{"compound": "AlHg2AgTe4", "space_group": "I-4, tetragonal", "system": "temperature: 300, bands: hse06, carriers: electrons, doping: 19", "method": "AMSET without the carriers' screening of phonons (r2SCAN's bands fitted to HSE06's, with spin-orbit coupling)", "AMSET-predicted Seebeck coefficient α at 300 K for 10¹⁹ cm⁻³ electron doping [μV/K]": -56, "AMSET-calculated power factor (PF) at 300 K, maximised over electron concentration [μW/(cm K²)]": 2.9, "maximum n-type power factor along the best axis at 300 K (AMSET) [μW/(cm K²)]": 3.0, "thermoelectric power factor (PF) anisotropy ratio, best/worst axis, with electron doping optimised for the best axis (AMSET, T = 300 K)": 1.2, "zT_max (n-type, 300 K, assumed κ_lat)": 0.08}
{"compound": "Ba2SiSb2As2", "space_group": "Fdd2, orthorhombic", "system": "temperature: 300, bands: hse06, carriers: electrons, doping: 19", "method": "AMSET without the carriers' screening of phonons (r2SCAN's bands fitted to HSE06's, with spin-orbit coupling)", "AMSET-predicted Seebeck coefficient α at 300 K for 10¹⁹ cm⁻³ electron doping [μV/K]": -280, "AMSET-calculated power factor (PF) at 300 K, maximised over electron concentration [μW/(cm K²)]": 6.2, "maximum n-type power factor along the best axis at 300 K (AMSET) [μW/(cm K²)]": 10.9, "thermoelectric power factor (PF) anisotropy ratio, best/worst axis, with electron doping optimised for the best axis (AMSET, T = 300 K)": 1.7, "zT_max (n-type, 300 K, assumed κ_lat)": 0.15}
{"compound": "BaMg2BiSb", "space_group": "P3m1", "system": "temperature: 300, bands: hse06, carriers: electrons, doping: 19", "method": "AMSET (r2SCAN's bands fitted to HSE06's, with spin-orbit coupling)", "AMSET-predicted Seebeck coefficient α at 300 K for 10¹⁹ cm⁻³ electron doping [μV/K]": -315, "AMSET-calculated power factor (PF) at 300 K, maximised over electron concentration [μW/(cm K²)]": 44.3, "maximum n-type power factor along the best axis at 300 K (AMSET) [μW/(cm K²)]": 61.6, "thermoelectric power factor (PF) anisotropy ratio, best/worst axis, with electron doping optimised for the best axis (AMSET, T = 300 K)": 6.4, "zT_max (n-type, 300 K, assumed κ_lat)": 0.78}